Simulation summary

Crystal; Case; Functional; Remark; C 1s core-electron binding energy (CEBE) from the adsorbate-free substrate's vacuum level on a scale anchored to one measured line [eV]
α-cristobalite SiO2(101) with 4.9 single silanols per nm²; "C atom (in C4H11OSi; bonded to 2 H, O and C) of the adsorbed product of the step O-H* + SiMe3(OEt) → O-SiMe2(OEt)* + CH4, coverage 0.61 per nm²"; PBEsol ΔSCF on r2SCAN+rVV10 geometries; "its lab check passed, but had no case like this; the product may have lower forms"; 292.62